Calculations on the (Va_Ga–N_O) defect complex in β-gallium oxide (+3 charge state, on 4-fold gallium and 3-fold oxygen sites, symmetry slightly lowered from Cs to C1) with HSE06 at r2SCAN's lattice (remark: the defect's name may not fit its relaxed structure) yield an average distance between the defect N atom and 3 neighboring O atoms of 1.322 Å.